DFT results

crystal & system & theory & remark & C_Q(¹¹⁵In) [MHz] \\
\hline
a-InGaZnO$_{4}$ at a low density of 5.24 g/cm³ & In atom (bonded to 4 O; to 5 O without the defect; 3.79 Å from the defect) at an O vacancy holding one H (charge +1; as H on metal; the missing O was bonded to 1 In, 1 Ga and 1 Zn; nearest metals Ga at 1.6 Å, Zn at 2.1 Å, In at 2.5 Å, Zn at 3.0 Å and In at 3.6 Å) & HSE06 on r²SCAN geometries & such values missed their lab check, which had only other elements; a learned potential made the glass & 230 \\